Computed values

According to LDA on r2SCAN+rVV10 geometries, a free-standing (001) slab of polar orthorhombic (Pca21) HfO2 with 6 cation layers (polar axis c, 1×2 cell, with 2 × (OH⁻ added on the positive face and H⁺ added on the negative face), doped with 1 Y for Hf and 1 interstitial H per 52 Å² cell, dopants in the middle layers) (remark: not checked against measurements; includes a lasting rearrangement of the host) has a solution energy (taking up bixbyite Y2O3 and H2O and giving off monoclinic HfO2) of -0.328 eV per Y.
According to PBEsol on r2SCAN+rVV10 geometries, an unsupported ultrathin film of alpha-phase Al2O3 (corundum, R-3c) consisting of 8 cation layers parallel to (01-12) (indexed on a 4.8 × 4.8 × 13.0 Å cell, 2×2 cell, bare, doped with 1 Y for Al per 97 Å² cell, dopants in the second cation layer) (remark: not checked against measurements) has a solution energy (taking up bixbyite Y2O3 and giving off corundum) of 1.667 eV per Y and a change on doping in the vacuum-level step (face near the dopants minus far face) of 0.07 eV.
At the r2SCAN on r2SCAN+rVV10 geometries level, a substrate-free ZrO2 film 6 cation layers thick, cut parallel to the (101) plane of the tetragonal P42/nmc crystal (hkl for a 3.6 × 3.6 × 5.2 Å cell, adsorbate-free, 2 Zr → Y substitution + 1 O vacancy per 45 Å² cell, Y in cation layer 1 from the surface) (remark: not checked against measurements) shows a solution energy (taking up bixbyite Y2O3 and giving off monoclinic ZrO2) of -0.652 eV per Y and a change on doping in the vacuum-level step (face near the dopants minus far face) of -0.49 eV.